Simulation summary

crystal; space group; method; calculated electronic band gap [eV]
monoclinic Cu₄Y₃Zn₂; C2/m; HISS; 0.00
triclinic CuF₁₂V₂; P-1; r2SCAN+D3(BJ)-ATM; 1.17
monoclinic CdPbS₄Sn₂; C2/m; DFT-HSE06; 0.78
trigonal Co₃GeSi₂; P-3m1; HSE12; 0.00